near-interface C dangling bond with three Si neighbours in SiO$_2$ on the polar 4H-SiC surfaces, 0.8 Å into the 4H-SiC from interface 2, the C face, (000-1), of 4H-SiC against SiO2, total charge 0, reaction: among the atoms of C• + HCl, a step that breaks Cl-H and forms Si-Cl and O-H by RPBE (remark: one path at one site in one model; a more direct path may be much lower; not checked against measurements) → activation energy of the forward reaction 1.60 eV, reverse barrier 0.15 eV
Ni single atom + V_S(top) + V_S(bottom), nearest pair, in free-standing 1T-HfS$_2$ monolayer by rev-vdW-DF2 on r2SCAN+rVV10 geometries (remark: the same calculation in r2SCAN+rVV10 missed its lab check) → E$_{bind}$ at the most favourable binding site, free-atom reference, positive when bound 5.35 eV, energy at the penetration transition state, referenced to the free atom -4.10 eV, energy at the most stable site relative to an adatom on the pristine sheet -0.91 eV, transition-state energy for passing through the sheet, relative to an adatom on the pristine sheet 0.34 eV
diamond cubic Si in Fd-3m, vacancy of Si next to interstitial F, charge 0, spin 1/2, about Cs symmetry, nucleus: Si with 4 Si at 2.35 to 2.36 Å, 3.72 Å from the atom with the most spin by DD-PBE0 on HSE06 geometries (remark: the isotropic part lacks core polarization) → Si-29 contact hyperfine constant -35.0 MHz, A$_{dip}$(²⁹Si) (A∥ = A$_{iso}$ + 2A_dip) -4.38 MHz
amorphous InGaZnO4 (cooled at 270 K/ps), In atom (with a share of the trapped electrons; neighbours O at 2.17, 2.25 and 2.48 Å; nearest metal Zn at 2.65 Å; 3.49 Å from the defect) at interstitial H (charge -1; as a hydroxyl; nearest metals Ga at 2.5 Å, Zn at 2.6 Å, Zn at 2.7 Å, In at 2.7 Å and Zn at 2.8 Å) by r2SCAN (remark: such values missed their lab check, which had only other elements; a learned potential made the glass; it may ionize in a larger cell; metals trap two of the electrons, and in HSE06 such forms are almost never as stable as charge +1; includes a lasting rearrangement of the glass; the sign means little, as η is near 1) → C_Q(¹¹⁵In) 357 MHz, EFG asymmetry parameter η 0.93
orthorhombic iridium monosilicide in Pnma, off-stoichiometric, +0.2 at.% Si by PBEsol + dilute-defect thermodynamics (remark: the same calculation in r2SCAN missed its lab check on diffusion in compounds; the perfect crystal would probably distort at 0 K; the crystal distorts easily, so it may depend on the cell; may not be converged with the cell's size) → effective Arrhenius activation energy at 300 °C for vacancy-mechanism diffusion along [010] via V_Si, vacancy formation included 4.83 eV, Q$_{eff}$ ∥ b (300 °C, Ir antisite-vacancy pair, formation + migration) 9.01 eV, Q$_{eff}$ for Ir interstitial-mediated diffusion, ∥ b, 300 °C (E$_f$ + E$_m$) 5.18 eV, Q$_{eff}$ for Si interstitial-mediated diffusion, ∥ b, 300 °C (E$_f$ + E$_m$) 1.89 eV
gas-phase ligand exchange TiCpCl3 + Si2H6 → TiHCpCl2 + SiH3SiH2Cl by PW6B95-D3(BJ)//ωB97X-D3(BJ) (remark: not checked against measurements) → ΔH of reaction at 298 K 68.4 kJ/mol
amorphous In-Ga-Zn oxide (In:Ga:Zn = 5:1:3), O atom (bonded to 4 In at 2.14 to 2.26 Å), defect-free, quenched sample 2 by r2SCAN with semicore states (remark: such values missed their lab check; a learned potential made the glass) → NQCC C_Q for ¹⁷O -2.60 MHz
Mo in Im-3m, Na on Mo's site by r2SCAN (remark: not checked against measurements) → dissolution energy of Na, referenced to bulk Na 3.27 eV
tetragonal-phase (P4mm) PbZr$_{0.5}$Ti$_{0.5}$O$_3$(001) with RuO$_2$-terminated SrRuO$_3$(001) top and bottom contacts shorted together, 17 cation planes thick, ending in PbO, ordered alloy, cubic perovskite SrRuO3 strained to fit the film, abrupt single-domain model by RPBE on r2SCAN+rVV10 geometries (remark: not checked against measurements; sensitive to spin) → out-of-plane electric field in the film (negative when opposite to the polarization) -3.2 MV/cm
a-In-Zn-O (cation ratio In:Zn = 5:1), In atom (bonded to 5 O; to 6 O without the defect; 2.44 Å from the defect) at interstitial H (charge -1; as a hydroxyl; nearest metals In at 2.4 Å, In at 2.7 Å, In at 2.7 Å, In at 2.7 Å and In at 2.8 Å) by r2SCAN (remark: not checked against measurements; a learned potential made the glass; it may ionize in a larger cell; metals trap two of the electrons, and in HSE06 such forms are almost never as stable as charge +1; without the cell's charged background, about 0.2 eV higher per unit of positive charge; with the core hole its sign may differ) → initial-state In 1s binding energy relative to the average for indium in the defect-free film 0.35 eV, initial-state In 1s core-level binding energy shift relative to the same atom in the defect-free structure 0.24 eV
H$_2$O$_2$ adsorbed on the bare (111) facet of Cu, coverage 1.14 per nm², reacted: split into 2 × OH (on Cu), 1 O-O bond opened by RPBE (remark: the same calculation in r2SCAN+rVV10 missed its lab check; other products may be lower) → energy change on reactive adsorption of the gas-phase molecule (negative if exothermic) -2.79 eV
amorphous In-Ga-Zn oxide (In:Ga:Zn = 1:2:1), Zn atom (bonded to 4 O; 3.06 Å from the defect) at interstitial H (charge -1; as H on metal; nearest metals In at 1.8 Å, Ga at 2.2 Å, Ga at 2.7 Å, Zn at 3.1 Å and In at 3.1 Å) by r2SCAN (remark: such values missed their lab check; a learned potential made the glass; usually not the lowest form at this charge) → zinc-67 quadrupolar coupling C_Q 24.1 MHz, EFG asymmetry parameter η 0.20